Computed values

We ran HSE06 on SrPbHgO2Cl2 (Cm) (on the lattice of BaPbHgO2Cl2) and found that its calculated Eg is 4.03 eV.
When Mn4Si7 (P-4c2, #116) (-0.8% uniaxial strain along [001]) is calculated with r2SCAN (remark: without LO-TO splitting), the highest optical phonon frequency at Γ is 551 cm-1.
We ran SevenNet-0 (machine-learned potential) on Cu2CdSiSe4 (I-42m) and found that its compression modulus is 58 GPa.
When NpCo2Si2 (I4/mmm) is calculated with PET-OMat-S (machine-learned potential), the cell volume per atom is 14.5 A^3/atom.